First-principles data

Crystal & Space group & Case & Theory & Remark & Result \\
\hline
CrB-type ZrAl & Cmcm & neutral Al vacancy, Al-rich & DFT (r2SCAN) & - & unrelaxed defect formation energy 3.03 eV \\
CaMg3SiN4 & I41/a & Ca on Mg's site, site 16f at 0.01 0.38 0.32 & r2SCAN with HSE06 band edges & - & zero-phonon line for electron capture in charge state +1 3.25 eV; relaxation energy for electron capture in charge state +1 0.71 eV; average phonon energy for electron capture in charge state +1 69 meV; S (Huang–Rhys, lower bound) for e⁻ capture at q = +1 10.3; classical barrier for nonradiative electron capture in the +1 charge state 2.26 eV; emission maximum assuming radiative electron capture by a center of charge +1 2.54 eV \\
YAuSi & P63/mmc & (10-10) surface, ending in Au (out of AuSi) over Si (out of AuSi) and 2 Y & DFT (r2SCAN) & - & half the trace of the surface stress tensor (tensile positive) 0.5 N/m \\
monoclinic AuCrTe4(10-1) & P2/m & terminated by half a plane of Cr over Te & r2SCAN+rVV10 & - & Δz of surface Cr (positive away from the slab center) -2.57 Å \\
LiSeF5 & Cc & O on F's site, site 4a at 0.33 0.48 0.3, in the growth that favours it most & r2SCAN with HSE06 band edges & - & midgap formation energy 0.65 eV \\
tetragonal SrMoO4 & - & molybdenum interstitial (Mo_i) & hybrid DFT (HSE06) & - & (+5/+4) CTL above the VBM 0.56 eV; (+5/+4) CTL below the CBM 4.69 eV; (+4/+3) CTL above the VBM 1.04 eV; (+4/+3) CTL below the CBM 4.20 eV; (+3/+2) CTL above the VBM 2.25 eV; (+3/+2) CTL below the CBM 2.99 eV \\
monoclinic GeSb4S7 & P2_1/m & missing sulfur atom (v_S), 2e site at (0.54, 0.25, 0.32), most favorable growth conditions for the defect & r2SCAN+rVV10 with HSE06 band edges & further charges may be stable & ΔE_f(q = +2) with the Fermi energy at the VBM -0.60 eV; ΔE_f(q = +1) with the Fermi energy at the VBM 0.35 eV; ΔE_f(q = 0) with the Fermi energy at the VBM 1.25 eV; ΔE_f(q = -1) with the Fermi energy at the VBM 2.33 eV; ΔE_f(q = -2) with the Fermi energy at the VBM 3.17 eV \\
monoclinic Ca2Ti3O8 & C2/m & - & DFT (r2SCAN) & - & formation enthalpy -3.42 eV/atom \\
tetragonal ZnGa2SiAs4 & I-42m & missing gallium atom (v_Ga), Δμ at the growth limit of lowest defect ΔH_f & r2SCAN with HSE06 band edges & further charges may be stable & midgap formation energy 2.03 eV \\
orthorhombic ordered Zr1.5Ti0.5Bi(011) & Immm & terminated by half a plane of Ti over Bi & DFT (r2SCAN) & - & half the trace of the surface stress tensor (tensile positive) 1.0 N/m \\
hexagonal Ni2AsS2 & P6_3/mmc & - & r2SCAN+rVV10 & - & closest Ni–S contact distance 2.25 Å; closest Ni–As contact distance 2.40 Å \\
ε-Fe2N & P-31m & (0001) surface, ending in half a plane of N over 3 Fe & DFT (r2SCAN) & - & half the trace of the surface stress tensor (tensile positive) 2.0 N/m \\
2H-MoS2 & P6_3/mmc & molybdenum-site indium (In_Mo) & r2SCAN+rVV10 with HSE06 band edges & further charges may be stable & number of unpaired electrons (q = 0) 1 \\
tetragonal BaWO4 & - & missing tungsten atom (v_W) & r2SCAN with HSE06 band edges & - & (−1/−2) CTL above the VBM 3.70 eV; (−1/−2) CTL below the CBM 2.62 eV; (−2/−3) CTL above the VBM 3.75 eV; (−2/−3) CTL below the CBM 2.56 eV \\
AgMg2AlSe4 & I-42m & Sc on Mg's site & DD-RSH-CAM & further charges may be stable & (+1/0) CTL above the VBM 3.01 eV; (+1/0) CTL below the CBM 0.69 eV \\
rock-salt ZrC & Fm-3m & dilute Cu solute & DFT (r2SCAN) & it replaces C & ΔH_soln (at solute saturation) 1.94 eV; ΔV on adding the solute 9.8 Å³ per solute atom; binding energy E_b of the most strongly bound adjacent solute–vacancy pair 0.02 eV \\